Simulation summary

TiSi2 [Fddd], V on Si's site, with a the shortest axis and c the longest; RPBE (remark: not checked against measurements); relative formation energy of V (most stable site = 0) under extreme Ti-rich conditions, at which a native defect forms at no energy cost: 0.07 eV; relative formation energy of V (most stable site = 0) under extreme Si-rich conditions, at which a native defect forms at no energy cost: 5.12 eV; formation energy relative to the most stable V site, at the midpoint of the chemical potential range: 2.59 eV